Simulation summary

Mo6C2AsP (Amm2) / HSE06 / E_f: -0.2 eV/atom